Simulation summary

## hexagonal GaN, complex of substitutional Mg on the Ga site and Be in an interstitial position, charge +1, atom: Be with 3 N at 1.66 to 1.71 Å, 1 Mg at 2.26 Å and 4 Ga at 2.26 to 2.60 Å, part of the defect
r²SCAN ΔSCF results
remark: such values missed their lab check, which had only other elements; functionals differ on Be's initial-state shifts
initial-state part of the Be 1s shift (relative to Be on Ga's site at charge -1): 2.13 eV
final-state (screening) part of the Be 1s shift (relative to Be on Ga's site at charge -1): 0.00 eV